When Mn diffusing by the vacancy mechanism in IrAl (space group Pm-3m, No. 221) (on Ir's site, paired with a vacancy of Ir) is calculated with r2SCAN meta-GGA, the QB(Mn, TS) from Bader charge analysis is -1.32 e, the μ(Mn) at the transition state is 0 Bohr magnetons, the relaxation volume at the saddle point is -1.6 Å³ and the shortest Mn-Al interatomic distance at the saddle point is 2.25 Å.

When Mn on Ti's site in Ti2CN (space group I41/amd) (an ordered alloy) is calculated with r2SCAN meta-GGA, the q_Bader(Mn) is 1.34 e, the local magnetic moment on Mn is 3.20 Bohr magnetons, the relaxation volume is -0.5 Å³, the nearest Mn–C separation is 2.08 Å and the nearest Mn–N separation is 2.20 Å.

When the point defect Mn(Al) in Ti2AlN (space group P6_3/mmc, No. 194) is calculated with r2SCAN meta-GGA, the q_Bader(Mn) is -0.78 e, the local magnetic moment on Mn is 3.73 Bohr magnetons, the relaxation volume is 1.0 Å³, the nearest Mn–Ti separation is 2.84 Å and the nearest Mn–Al separation is 2.93 Å.

We ran r2SCAN meta-GGA on the Mn-F pair (Mn on Cu's site and interstitial F) in CuAl2 (space group I4/mcm) (θ phase structure, 96-site supercell, 4.59 Å apart, sharing no host neighbours, F beside 2 Al) (remark: leaves out electrons at density maxima between the atoms) and found that its q_Bader(Mn) is -1.91 e and its q_Bader(F) is -1.02 e.